Simulation summary

Nb5NiSn3 in P63/mcm was studied in r2SCAN (remark: the magnetic order is undecided), where its maximum local moment m_max equals 0.51 Bohr magnetons, its magnetisation μ0M equals 0.05 T, its spin polarization ratio at the Fermi energy (absolute value) equals 5 % and its energy advantage of parallel spin alignment over the best alternative arrangement equals 4 meV per magnetic atom.

Within r2SCAN, tetragonal Pd₆YCa in #123 is found to have a volume per atom of 17.1 Å3/atom.

Within r²SCAN, 4H-SiC grown at T = 1400 °C with anion share 0.8 and doped with Al to 10^17.55 cm^-3 (remark: an upper limit) is found to have a decimal logarithm of the compensation charge density in cm⁻³ of 12.

orthorhombic Ni₂LaBaN₂ in #26 was studied in r2SCAN, where its density equals 6.49 g/cc, its energy relative to competing phases equals 86 meV per atom, its E_coh equals 4.87 eV atom⁻¹ and its Fermi-level density of states equals 0.43 per eV per atom.

tetragonal RuLaGe in #129 was studied in PBEsol, where its density equals 8.08 g/cc and its Fermi-level density of states equals 0.80 per eV per atom.

The H interstitial in rhombohedral ZrTbP₂ in #166 was studied in r2SCAN (remark: 4f moments left out), where its interstitial hydrogen binding energy equals -0.78 eV, its effective volume of one added hydrogen atom equals 2.8 Å³ and its change in total magnetic moment of the cell on adding one H atom equals 0.00 Bohr magnetons.

Within r²SCAN+rVV10, trigonal IrTaTe₂ in #156 is found to have a formation energy of -0.41 eV atom⁻¹.

rhombohedral Cu₃LaBa in #166 was studied in r2SCAN, where its volume per atom equals 26.4 Å3/atom.

Within PBEsol, antiperovskite PbCa₃O is found to have a magnetic moment per atom of 0.00 μB per atom.

Na3AlH6 in P21/c was studied in r2SCAN, where its density equals 1.52 g/cc, its energy relative to competing phases equals -13 meV per atom and its E_coh equals 2.35 eV atom⁻¹. Experiment gives Na3AlH6 (P21/c) a density of 1.455 g/cm³.

The (103) face of tetragonal Ni₂BaB₂ in #139 (no spin) was studied in r2SCAN, where its WF equals 3.14 eV.

Within r2SCAN, interstitial H in ZrGa3 in Pm-3m is found to have an interstitial hydrogen binding energy of -1.03 eV, an effective volume of one added hydrogen atom of 3.9 Å³ and a change in total magnetic moment of the cell on adding one H atom of 0.00 Bohr magnetons.